Calculated properties

At the rev-vdW-DF2//r2SCAN+rVV10 level, the reaction Ru(tmm)(CO)3 → C7H5O3Ru* + H* (by C-H scission; Ru(tmm)(CO)3 = tricarbonyl(trimethylenemethane)ruthenium) at a full inhibitor layer of bis(dimethylamino)dimethylsilane (bound by SiMe2(NMe2)2 → SiC6H17N2* + ½ H2; 2.0 per nm²) on bare Mo(110) surface (simulation cell cross-section 1.54 nm²) (remark: not checked against measurements; the inhibitors move aside, over an unknown barrier) shows a ΔEr for forming the adsorbed products from the non-interacting reactants of -0.64 eV.
According to optB88-vdW//r2SCAN+rVV10, the reaction [C2H5O]* + Hf(NEtMe)4 → NEtMe* + [C2H5O]Hf(NEtMe)3 (Hf(NEtMe)4 = tetrakis(ethylmethylamido)hafnium) at a full inhibitor layer of ethanol (bound by EtOH → C2H5O* + ½ H2; 5.7 per nm²) on bare Ru(0001) (1.57 nm² cell) (remark: not checked against measurements; the separated products may be too high) has a reaction energy from the separated reactants to the separated products of 0.57 eV.
According to optB88-vdW//rev-vdW-DF2, SiI₂OCH₃(ads) → CH₃O(ads) + SiI₂(ads) on TaSi₂(101̄2) with Si termination (remark: not checked against measurements) has a reaction energy for separately adsorbed reactants and products of 0.07 eV.
According to optB88-vdW//rev-vdW-DF2, the reaction TiCp(NH)Cl2* → TiCpNCl2* + H* on N/Ti-terminated TiN(100) (remark: this method puts whole depositions too far uphill) has a reaction energy for separately adsorbed reactants and products of 0.52 eV.